DFT results

* InBP2 (R3m, no. 160), Ge_P (4-fold site), 1 in every 14 substituted: vdW-DF density of states within about 0.4 eV of the Fermi level 0.185 states/eV per atom
* TiV7Al4C4 (Pm): r²SCAN density of states within about 0.4 eV of the Fermi level 0.503 states/eV per atom